First-principles data

With r²SCAN ΔSCF, we obtain for a Ta atom (bonded to 2 O at 1.93 to 2.30 Å and 4 N at 2.13 to 2.31 Å; bonded to the added O; in the electrode's outer plane) at O on N's site (in the electrode's outer plane) in a stack of amorphous SiO₂ capacitor with TaN(001) electrodes and 4.0 excess O atoms per nm² (remark: atoms' shifts narrowly missed their lab check; one small model of the interface) a difference of the Ta 4f binding energy from that of gaseous TaF5 (the solid's counted from the Fermi level, and the gas's from the vacuum level) of -11.17 eV and a core-level Ta 4f binding-energy shift (relative to the mean line inside the electrode without the defect) of 0.65 eV.